Computed values

crystal	system	functional	remark	result
CCHCCHCH(C)O adsorbed on the Ru (10$\bar{1}$5) facet	-	RPBE//rev-vdW-DF2	the same calculation in rev-vdW-DF2 missed its lab check	reaction energy to form it from the gases CH$_{4}$, H$_{2}$O and H$_{2}$ 8.62 eV
cyclo[CH$_{2}$CH$_{2}$CH$_{2}$CH$_{2}$CH](ads) → cyclo[CH$_{2}$CH$_{2}$CH$_{2}$CHCH](ads) + H(ads) over Si-terminated CoSi$_{2}$ (111)	-	harmonic transition-state theory on r2SCAN+rVV10//rev-vdW-DF2	the same calculation in rev-vdW-DF2 missed its lab check on barriers	lg(k$_{fwd}$/s⁻¹) at 200 °C 3.2; lg(k$_{fwd}$/s⁻¹) at 300 °C 4.9; lg(k$_{fwd}$/s⁻¹) at 400 °C 6.1; 300 °C reverse rate constant per site at unit coverages, log10(k/s⁻¹) 6.4
α-cristobalite SiO$_{2}$(101) slab bearing 4.9 single silanols (≡Si-OH) per square nanometer of surface	band of the antisymmetric deformation of CH3 bonded to C (mixed with the scissor of CH2 bonded to two C; 2 modes per cell) at the reacting site after the step O-H* + Si(nPr)Cl3 → O-Si(nPr)Cl2* + HCl, 1.6 nm² surface cell	r2SCAN+rVV10	such values missed their lab check in r2SCAN+rVV10; the product may have lower forms	intensity-weighted average harmonic wavenumber 1492 cm⁻¹; harmonic band position after H → D exchange 1084 cm⁻¹
conversion of adsorbed Mo(NH)I$_{2}$ to adsorbed Mo(HI)NI on Mo/N-terminated β-Mo$_{2}$N(001)	-	harmonic transition-state theory on optB88-vdW//rev-vdW-DF2	the same calculation in rev-vdW-DF2 missed its lab check on barriers; the program warned about an electronic state; only an estimate, as no saddle converged; a reactant or product has no intact minimum	lg(k$_{fwd}$/s⁻¹) at 200 °C -12.1; lg(k$_{fwd}$/s⁻¹) at 300 °C -7.6; lg(k$_{fwd}$/s⁻¹) at 400 °C -4.5